DFT results

CsRbSe (space group P4/nmm) | optB88-vdW | calculated band gap Eg 1.6 eV
Hf3Ta2NbC6 (space group P3m1), substitutional vanadium impurity at the tantalum site (site 1 of 2), on 1 of 6 sublattice sites | r2SCAN+SOC | substitutional energy 0.8 eV
Ni2Zr3Ge4 (space group C2/m) | r²SCAN | electronic density of states near the Fermi level (within about 0.2 eV) 0.472 states/eV per atom
Mg4VN4 (space group P-43m) | PBEsol | unit-cell edge length a 4.777 Å
Ra2MgSb2 (space group Ibam), neutral Sb vacancy, 30-atom cell, from the pure elements | r²SCAN | formation energy 3.8 eV
Ga3SiCN3 (space group Pm), substitutional oxygen impurity at the nitrogen site (ON) (site 3 of 3), on 1 of 12 sublattice sites | r²SCAN | unit-cell edge length a 5.197 Å | lattice parameter b 3.146 Å | lattice constant c 5.460 Å | average distance from the impurity site to the 4 nearest atoms 2.032 Å | atomic volume change ΔΩ/Ω0 1.181 %
LaYAl2 (space group P4/mmm) | PBEsol | ΘD (elastic) 308.6 K
Zr2TaRh (space group P4/mmm), neutral zirconium antisite on the tantalum site (ZrTa), pure-element reservoirs, 32-atom supercell | MACE-MPA-0 (machine-learned potential) | formation energy 0.0 eV
Mg3Hf3Zr (space group P63/m), (0001) slab, 7.4 Å slab | HSE06 (remark: doubtful: it includes the strain energy of another functional's geometry) | specific surface energy 1.4 J m-2
GdYNb2O8 (space group I-4m2) | N12-SX | net magnetic moment μ 0.6 μB/atom
VPt3S2Se6, Rh substituting for Pt (site 3 of 3) in a sheet, 11.1% Rh | HSE06 | calculated largest Eg near the Fermi energy 0.732 eV | calculated electronic gap between occupied and empty levels 0.341 eV | total spin moment per cell 2 Bohr magnetons | highest spin moment of any atom 1.260 Bohr magnetons
V4W3Mn (space group P4/mmm) | PBEsol | heat of formation -0.1 eV/atom